DFT (r2SCAN) run on Ca8Sr4Ba in C2/m finished: formation energy from the elements = 0.0 eV per atom
DFT (LDA) run on Ru3CuAl4 in P4/mmm (remark: doubtful: it includes the strain energy of another functional's geometry) finished: formation energy from the elements = -0.6 eV per atom
DFT-PBEsol run on FeKO3 in R-3m finished: formation energy from the elements = -1.3 eV per atom
SevenNet-0 (machine-learned potential) run on NbInO3 in R-3, 2D sheet, 1 layer (remark: doubtful: it includes the strain energy of another functional's geometry) finished: formation energy from the elements = -2.1 eV per atom
hybrid DFT (HSE06) run on In2Sc4YN7 in C2/m finished: formation energy from the elements = -1.4 eV per atom
PET-MAD-S 1.6 (machine-learned potential) run on TiTa2Ru4Al in R-3m finished: formation energy from the elements = -0.7 eV per atom
vdW-DF-C09 run on ordered In0.5Ga0.5P in Cm (remark: doubtful: it includes the strain energy of another functional's geometry) finished: formation energy from the elements = -0.2 eV per atom
hybrid DFT (HSE06) run on Ru3Ta in P63/mmc finished: formation energy from the elements = -0.3 eV per atom
DFT-PBEsol run on In2Zn5Te8 in I-4m2 finished: formation energy from the elements = -0.4 eV per atom
DFT-PBEsol run on V2ZrHfC3N in P2/m finished: formation energy from the elements = -0.9 eV per atom
DFT-PBEsol run on GaAlZr6Se2 in Amm2 finished: formation energy from the elements = -0.7 eV per atom
r2SCAN+D3(BJ) run on TaTiHf2S2Te5Se in Pm finished: formation energy from the elements = -1.0 eV per atom